[PET-OMat-S (machine-learned potential)] Rh₃SiY₂ [P6₃/mmc]: incompressibility = 135 GPa
[DFT-PBEsol] AlAuS₂ [P4₂/m]: incompressibility = 12 GPa
[PET-OMAD-S (machine-learned potential)] ordered HfSi₀.₇₅Ge₀.₂₅ [Pm3̄m]: incompressibility = 122 GPa
[DFT-PBEsol] Al₂InRh₈Sc₄Tl [I4/mmm]: incompressibility = 174 GPa